We ran r2SCAN+rVV10 on Mo(CO)6 adsorbed on bare a-HfO2 (surface cell area 1.19 nm²) (remark: one patch of a glass that a learned potential made) and found that its shortest distance from the molecule's O to the surface's Hf is 2.35 angstrom and its net QTAIM (Bader) charge of the adsorbed species is 0.00 e.

We ran rev-vdW-DF2//r2SCAN+rVV10 on the reaction [C2H5S]* + Ru(tmm)(CO)3 → [C2H5S]Ru(tmm)(CO)2* + CO (Ru(tmm)(CO)3 = tricarbonyl(trimethylenemethane)ruthenium) at a full inhibitor layer of diethyl sulfide (bound by Et2S → C2H5S* + C2H5*; 2.2 per nm²), less one molecule per cell, on bare TiN(100) (1.78 nm² cell) (remark: not checked against measurements) and found that its reaction energy to the adsorbed products, relative to the separated reactants is -0.16 eV.

We ran transition-state theory on HSE06-D3(BJ)//r2SCAN+rVV10 on the reaction Ru(C6H6)(chd·H)* + H2 → Ru(chd·H)(H2)* + C6H6 (with the co-reactant's H-H bond parted) on amorphous Al2O3 with 7.2 OH per nm², carrying the product of O-H* + Ru(C6H6)(chd) → O-Ru(C6H6)(chd·H)* (1.11 nm² cell, gas at 10 Pa) (remark: not checked against measurements; a higher saddle may lie on the way; a lower path may exist; one patch of a glass that a learned potential made; the slab has a lower form; with estimated vibrations) and found that its log10 of the net turnover frequency in s⁻¹ at 150 °C, neglecting competing reactions is -7.2, its log10 of the net turnover frequency in s⁻¹ at 250 °C, neglecting competing reactions is -5.1, its log10 of the net turnover frequency in s⁻¹ at 350 °C, neglecting competing reactions is -3.6 and its log10 of the net turnover frequency in s⁻¹ at 450 °C, neglecting competing reactions is -2.6.

We ran r2SCAN+rVV10 on the reaction Ru(EtCp)2 → Ru(EtCp)* + EtCp* (Ru(EtCp)2 = bis(ethylcyclopentadienyl)ruthenium) at a full inhibitor layer of octylphosphonic acid (bound by OctPO3H2 → PC8H18O3* + ½ H2; 5.4 per nm²), less one molecule per cell, on pristine Cu(111) (surface cell area 1.48 nm²) (remark: not checked against measurements; a surface atom is drawn up, over an unknown barrier; an inhibitor lifts off the surface, over an unknown barrier; from a constrained structure, not a true saddle; includes a rearrangement of the surface; the inhibitors move aside, over an unknown barrier; the reference layer relaxed to a lower form) and found that its E_TS − E(separated reactants) is 4.76 eV and its activation barrier from the adsorbed state is 5.27 eV.

We ran rev-vdW-DF2//r2SCAN+rVV10 on the reaction O-[C3H9Si]* + Ru(EtCp)2 → O-Ru(EtCp)* + [C3H9Si]EtCp (Ru(EtCp)2 = bis(ethylcyclopentadienyl)ruthenium) at a full inhibitor layer of (dimethylamino)trimethylsilane (bound by SiMe3(NMe2) + H* → SiC3H9* + C2H7N; 2.8 per nm²), less one molecule per cell, on wurtzite CoO(0001) with 5.7 bridging OH per nm² (a model of cobalt's native oxide) (1.40 nm² cell) (remark: not checked against measurements; a higher saddle may lie on the way; from a constrained structure, not a true saddle; this method nearly closes the oxide's gap) and found that its E_TS − E(separated reactants) is 2.95 eV and its activation barrier from the adsorbed state is 3.78 eV.

We ran transition-state theory on r2SCAN+rVV10 on the reaction O-H* + HfCl4 → O-HfCl3* + HCl at a full inhibitor layer of (dimethylamino)trimethylsilane (bound by SiMe3(NMe2) + H* → SiC3H9* + C2H7N; 3.4 per nm²), less one molecule per cell, on Si(100)-2×1 fully covered by H–Si–Si–OH dimers with the same orientation along the row (1.18 nm² periodic slab, gas held at 10 Pa) (remark: not checked against measurements; from a constrained structure, not a true saddle; with estimated vibrations) and found that its log10 of the net turnover frequency in s⁻¹ at 150 °C, neglecting competing reactions is -1.3, its log10 of the net turnover frequency in s⁻¹ at 250 °C, neglecting competing reactions is -1.3 and its log10 of the net turnover frequency in s⁻¹ at 350 °C, neglecting competing reactions is -1.3.

When the reaction Ru(dmbd)(CO)2* + H2 → RuH(dmbd)(CO)2* + H* (with that H on an atom that held the fragment) on amorphous MoO3 with 4.1 OH per nm² (a model of molybdenum's native oxide), carrying the product of Ru(dmbd)(CO)3 → Ru(dmbd)(CO)2* + CO (surface cell area 1.46 nm²) is calculated with optB88-vdW//r2SCAN+rVV10 (remark: not checked against measurements; a structure isn't fully relaxed; its electronic state is in doubt; one patch of a glass that a learned potential made; the precursor's own reaction is doubtful; the reference surface relaxed to a lower form), the reaction energy to the adsorbed products, relative to the separated reactants is -0.63 eV.

When bis(cyclopentadienyl)cobalt adsorbed on a full inhibitor layer of (dimethylamino)trimethylsilane (bound by SiMe3(NMe2) → SiC5H14N* + ½ H2; 1.9 per nm²), less one molecule per cell, on pristine Ru(0001) (surface cell area 1.57 nm²) is calculated with r2SCAN+rVV10 (remark: not checked against measurements), the adsorption energy for molecular (undissociated) adsorption, negative if favorable is -1.65 eV.

We ran optB88-vdW//r2SCAN+rVV10 on the reaction MoCl5 → MoCl4* + Cl* at a full inhibitor layer of phenol (bound by phenol → C6H5O* + ½ H2; 2.7 per nm²), less one molecule per cell, on bare W(110) (1.48 nm² cell) (remark: not checked against measurements) and found that its E_TS − E(separated reactants) is -3.94 eV, its activation barrier from the adsorbed state is 0.11 eV, its change in transition-state energy on inhibition, inhibited minus uninhibited, most favourable site on each surface is 2.06 eV and its reaction energy to the adsorbed products, relative to the separated reactants is -4.68 eV.

When the reaction O-H* + Ru(tmm)(CO)3 → O-Ru(CO)3(tmm·H)* (Ru(tmm)(CO)3 = tricarbonyl(trimethylenemethane)ruthenium) at a full inhibitor layer of (dimethylamino)dimethyl(octyl)silane (bound by SiMe2(nOct)(NMe2) + H* → SiC10H23* + C2H7N; 2.8 per nm²) on a-SiO2 with a surface OH coverage of 4.1 per nm² (surface cell area 1.45 nm²) is calculated with r2SCAN+rVV10 (remark: not checked against measurements; from a constrained structure, not a true saddle; one patch of a glass that a learned potential made; the slab has a lower form), the E_TS − E(separated reactants) is 3.37 eV, the activation barrier from the adsorbed state is 4.12 eV and the change in transition-state energy on inhibition, inhibited minus uninhibited, most favourable site on each surface is 3.20 eV.

When the reaction Ru(C5H5)(CO)2* + H2 → RuH(CO)2* + CpH on a-TiO2 with 4.1 OH nm⁻², bearing O-Ru(C5H5)(CO)2* from O-H* + CpRu(CO)2Et → O-Ru(C5H5)(CO)2* + C2H6 (1.46 nm² periodic slab, gas held at 10 Pa) is calculated with transition-state theory on rev-vdW-DF2//r2SCAN+rVV10 (remark: not checked against measurements; one patch of a glass that a learned potential made; with estimated vibrations), the log10 of the surface reaction rate constant relative to the adsorbed state, k in s⁻¹, T = 250 °C is -9.0.

When the reaction [C5H7O2]* + MoF6 → F* + [C5H7O2]MoF5* at a full inhibitor layer of acetylacetone (enol) (bound by Hacac → C5H7O2* + ½ H2; 3.3 per nm²) on bare Mo(110) (1.54 nm² cell, gas at 10 Pa) is calculated with transition-state theory on rev-vdW-DF2//r2SCAN+rVV10 (remark: not checked against measurements; each molecule is taken to wait as the bound ion; the adsorbed precursor is ionized, so this holds only at about one per cell; the product can fall back, so it assumes a further step that takes 1 s; with estimated vibrations), the log10 of the net turnover frequency in s⁻¹ at 250 °C, neglecting competing reactions is -16.2, the log10 of the net turnover frequency in s⁻¹ at 400 °C, neglecting competing reactions is -11.7 and the log10 of the net turnover frequency in s⁻¹ at 550 °C, neglecting competing reactions is -10.0.

When the reaction Ru(tmm)(CO)3 → Ru(tmm)(CO)2* + CO (Ru(tmm)(CO)3 = tricarbonyl(trimethylenemethane)ruthenium) at a full inhibitor layer of pinacolborane (bound by HBpin + H* → BC6H12O2* + H2; 1.7 per nm²) on amorphous Si3N4 with 4.3 NH2 and 4.3 NH per nm² (1.16 nm² cell, gas at 10 Pa) is calculated with transition-state theory on r2SCAN+rVV10 (remark: not checked against measurements; from a constrained structure, not a true saddle; its edge-sharing tetrahedra may be unusually reactive; one patch of a glass that a learned potential made; the constraint may raise the top; the slab has a lower form; with estimated vibrations), the log10 A (s⁻¹), reaction from the adsorbed state, 250 °C is 13.5 and the log10 of the surface reaction rate constant relative to the adsorbed state, k in s⁻¹, T = 250 °C is -15.6.

When the reaction O-H* + Ru(PhEt)(Et-chd) → O-Ru(Et-chd)(PhEt·H)* (Ru(PhEt)(Et-chd) = (1-ethyl-1,4-cyclohexadiene)(ethylbenzene)ruthenium) on a-InGaZnO4 with a surface OH coverage of 6.9 per nm² (1.16 nm² periodic slab, gas held at 10 Pa) is calculated with transition-state theory on optB88-vdW//r2SCAN+rVV10 (remark: r2SCAN+rVV10 missed its lab check on sticking probabilities; a higher saddle may lie on the way; a lower path may exist; an unconfirmed saddle; crowded by its periodic images; from a constrained structure, not a true saddle; one patch of a glass that a learned potential made; the slab has a lower form; with estimated vibrations), the log10 of the surface reaction rate constant relative to the adsorbed state, k in s⁻¹, T = 250 °C is 1.2.

We ran transition-state theory on r2SCAN+rVV10 on the reaction [C2H6N]* + HfCl4 → Cl* + [C2H6N]HfCl3 at a full inhibitor layer of bis(dimethylamino)dimethylsilane (bound by SiMe2(NMe2)2 → SiC4H12N* + C2H6N*; 1.3 per nm²) on clean c-TaN(100), distorted (1.54 nm² periodic slab, gas held at 10 Pa) (remark: not checked against measurements; from a constrained structure, not a true saddle; its electronic state is in doubt; the ideal slab's distortion is peculiar to this cell; the true top may be higher; with estimated vibrations) and found that its Arrhenius activation energy of the reaction from the adsorbed state at 250 °C is 1.49 eV, its log10 A (s⁻¹), reaction from the adsorbed state, 250 °C is 13.1, its log10 of the surface reaction rate constant relative to the adsorbed state, k in s⁻¹, T = 250 °C is -1.2 and its log10 of the reactive uptake coefficient at 250 °C is -2.8.